- amorphous SiO2 with 4.1 OH/nm², trimethylindium adsorbed on a full inhibitor layer of (dimethylamino)trimethylsilane (bound by SiMe3(NMe2) + H* → SiC3H9* + C2H7N; 2.8 per nm²), less one molecule per cell,, cell footprint 1.45 nm²: HSE06-D3(BJ)//r2SCAN+rVV10 (remark: not checked against measurements; one patch of a glass that a learned potential made; the slab has a lower form) molecular E_ads, negative for exothermic adsorption -0.71 eV
- Ge(110) surface with its remaining dangling bonds terminated by H, reaction Si2H6(g) → Si2H5* + H* (dissociative adsorption) at two bonded surface atoms (bare Ge and bare Ge), cell cross-section 1.36 nm² parallel to the surface: rev-vdW-DF2//r2SCAN+rVV10 (remark: r2SCAN+rVV10 missed its lab check on barriers) Ea from the adsorbed state 0.83 eV, ETS relative to separated reactants 0.44 eV, reverse barrier 1.72 eV, ΔE‡_overall, largest rise from any state to a subsequent one 0.83 eV